DFT results

Crystal & Space group & Case & Method & Bulk modulus B$_0$ [GPa] \\
\hline
Ti$_4$AuAsC$_2$ & P$\bar{6}$m2, hexagonal & - & MACE-MPA-0 (machine-learned potential) & 142 \\
AlSCl & R3m, rhombohedral & - & r2SCAN+D3(BJ) & 29 \\
HoSCl & Pmmn, orthorhombic & - & CHGNet 0.3.0+D3(BJ) (machine-learned potential) & 22 \\
RuCo$_2$NiAl$_2$ & P3m1, trigonal & - & PBEsol & 208 \\
FeNi2B & Pnma & - & PET-OMat-S (machine-learned potential) & 218 \\
Al8Sn & I4/mmm & - & HSE06 & 74 \\
TiCo$_2$PdSi$_5$ & P3m1, trigonal & - & PET-OMat-S (machine-learned potential) & 150 \\
LiCdInTe$_2$Se & P1, triclinic & P1 ordering, 56% unlike pairs & PBEsol & 31 \\